Simulation summary

- ordered Sn0.125Ge0.125Si0.75 [Cm, No. 8]: PET-MAD-S 1.6 (machine-learned potential) isotropic shear modulus μ (Hill approximation) 46.79 GPa, VRH Young's modulus 116.9 GPa, E_mix (ref. GeSi3 and SnSi3, both C2/m) 3.667 meV atom⁻¹, Poisson's ratio ν_H in the Hill approximation 0.249, H_V (empirical estimate) 7.066 GPa, v_L (polycrystal) 6.426 km s⁻¹
- VCoCu [I4mm, No. 107]: MACE-MPA-0 (machine-learned potential) isotropic shear modulus μ (Hill approximation) 35.86 GPa, VRH Young's modulus 100.3 GPa, stiffness matrix element C11 186.3 GPa, stiffness matrix element C12 185.9 GPa, stiffness matrix element C13 127.9 GPa, stiffness matrix element C33 222.7 GPa